Simulation summary

At the r2SCAN meta-GGA level, Y2SbTe (space group Imma, No. 74) shows a ΔEf of -1.52 eV/atom.